[transition-state theory on optB88-vdW//r²SCAN+rVV10 (no better than guessing on published processes)] Cu(100), with half a layer of Cl in fourfold hollows (c(2×2)) versus amorphous SiO2 with 4.1 OH per nm², initial uptake of tricarbonyl(trimethylenemethane)ruthenium with no inhibitor, precursor at 10 Pa (remark: r2SCAN+rVV10 missed its lab check on sticking probabilities; first steps on ideal surfaces, not a film's selectivity; one patch of a glass that a learned potential made; the limits are for a further step that takes 1 s or no time; the reference surface relaxed to a lower form; the slab has a lower form; this approach missed its lab check on selectivity; uptake on Cl-covered Cu may be too high): lower limit of log10 of the uptake rate on Cl-precovered Cu divided by that on SiO2 at 250 °C = -11.9, lower limit of log10 of the uptake rate on Cl-precovered Cu divided by that on SiO2 at 350 °C = -9.7, upper limit of log10 of the uptake rate on Cl-covered Cu over that on SiO2 at 250 °C = -9.6, upper limit of log10 of the uptake rate on Cl-covered Cu over that on SiO2 at 350 °C = -5.7